{"formula": "Ti3Ni4Zn", "sg": "R-3m, No. 166", "case": "(0001)-oriented surface, Ni-terminated, with Ti beneath", "xc": "r²SCAN", "workfunction [eV]": 4.07}
{"formula": "ScZrNi4Al2", "sg": "P-6m2, No. 187", "case": "(10-11)-oriented surface, Al-terminated, with Zr beneath", "xc": "r²SCAN", "workfunction [eV]": 3.67}
{"formula": "beta-V2N", "sg": "P-31m", "case": "(11-21) surface, ending in 3 V over 2 N", "xc": "r²SCAN", "workfunction [eV]": 4.43}
{"formula": "Co2FeSi", "sg": "Fm-3m, No. 225", "case": "(100)-oriented surface, FeSi-terminated, with 2 Co beneath", "xc": "r²SCAN", "workfunction [eV]": 4.02}
{"formula": "Hf4AlSi4", "sg": "C2/m, No. 12", "case": "(11-2)-oriented surface, terminated by half a plane of Al, with Si beneath", "xc": "r²SCAN", "workfunction [eV]": 4.27}
{"formula": "SrIn", "sg": "Fdd2, No. 43", "case": "(131)-oriented surface, Sr-terminated, with In (out of SrIn2), In, half a plane of Sr and Sr beneath", "xc": "r²SCAN", "workfunction [eV]": 2.79}
{"formula": "MnPd2", "sg": "Pnma, No. 62", "case": "(100)-oriented surface, Pd-terminated, with MnPd beneath", "xc": "r²SCAN", "workfunction [eV]": 4.39}
{"formula": "CdSnGeAsP", "sg": "P1, No. 1", "case": "(010)-oriented surface, Ge-terminated, with SnP beneath", "xc": "r²SCAN", "workfunction [eV]": 4.42}
{"formula": "MnGaAl", "sg": "P42/mmc, No. 131", "case": "(001)-oriented surface, Mn-terminated, with GaAl beneath", "xc": "r²SCAN", "workfunction [eV]": 3.96}
{"formula": "Co5Al6", "sg": "Immm, No. 71", "case": "(100)-oriented surface, Co5Al6-terminated, with Co5Al6 beneath", "xc": "r²SCAN", "workfunction [eV]": 4.70}
{"formula": "dicobalt nitride", "sg": "Pnnm, No. 58", "case": "(100)-oriented surface, terminated by half a plane of N, with Co beneath", "xc": "r²SCAN", "workfunction [eV]": 5.30}
{"formula": "YSi3", "sg": "I4/mmm, No. 139", "case": "(110)-oriented surface, terminated by half a plane of YSi2, with Si beneath", "xc": "r²SCAN", "workfunction [eV]": 3.91}